{"formula": "WSi2", "case": "(001) film, about 8 Å thick, with As for the outermost Si", "xc": "PBEsol", "workfunction [eV]": 4.89}
{"formula": "trigonal AuCuIn2(10-10) surface", "sg": "P-3m1", "case": "14.6 Å slab", "xc": "PBEsol", "workfunction [eV]": 3.98}
{"formula": "orthorhombic TiSnTe4(1 1 0) surface", "sg": "Imma", "case": "11.4 Å slab", "xc": "PBE+rVV10L", "workfunction [eV]": 4.77}
{"formula": "tetragonal CdIn(1 1 0) surface", "sg": "P4/nmm", "case": "8.9 Å slab", "xc": "PW91", "workfunction [eV]": 3.78}